{"formula": "α-cristobalite SiO2(101) surface with 4.9 single silanol groups per nm²", "case": "loss peak (mostly the O-H stretch of hydrogen-bonded OH bonded to Si; the lower in wavenumber of 2 such) in the infrared difference spectrum (after less before, reacting groups only, field normal to the surface, 20 cm-1 line width) of the step Ge-O-H* + Hf(NMe2)4 → Ge-O-Hf(NMe2)3* + HNMe2 (earlier: GeCl4 binds at O-H and loses Cl as HCl, then H2O replaces the grafted group's Cl with OH, releasing HCl (three times)), slab model with a cell area of 1.6 nm²", "xc": "r2SCAN+rVV10", "remark": "such values missed their lab check in r2SCAN+rVV10; the product may have lower forms", "ν̃_harm [cm-1]": 3441}
{"formula": "β-Si3N4(0001) with 6.0 NH2 and 6.0 NH per nm²", "case": "band of the umbrella of CH3 bonded to C (one mode per cell) at the reacting site after the step N-H* + Ru(EtCp)(dmpd) → N-Ru(EtCp)* + Hdmpd (dmpd = 2,4-dimethylpentadienyl), 1.5 nm² cell", "xc": "r2SCAN+rVV10", "remark": "such values missed their lab check in r2SCAN+rVV10; the product may have lower forms", "ν̃_harm [cm-1]": 1387}